{"formula": "(111) antiperovskite Fe3SnC surface", "case": "terminated by half a plane of C over Fe3Sn", "xc": "r2SCAN meta-GGA", "surface energy [J/m²]": 1.6}